Relaxed structures from a DFT study of gaseous MoCl2(NCMe)2; name: bis(acetonitrile)dichloromolybdenum

They can include metastable forms and fragments. An ion may have rearranged or come apart. Learned potentials proposed many of the starting structures.

The anion of MoCl2(NCMe)2 (4 C, 2 Cl, 6 H, 1 Mo and 2 N atoms, charge -1, doublet), relaxed in ωB97X-D3(BJ):
15
pbc="F F F"
Mo 1.604 0.054 -0.405
Cl 1.395 0.029 -2.779
Cl 2.576 0.099 1.778
C -0.854 -2.13 0.243
C 0.487 -1.571 -0.092
N 1.622 -2.019 -0.345
H -1.175 -1.745 1.224
H -1.589 -1.787 -0.503
H -0.841 -3.232 0.267
C -1.002 2.068 0.211
C 0.376 1.601 -0.113
N 1.477 2.123 -0.37
H -1.302 1.671 1.194
H -1.708 1.669 -0.535
H -1.065 3.169 0.225
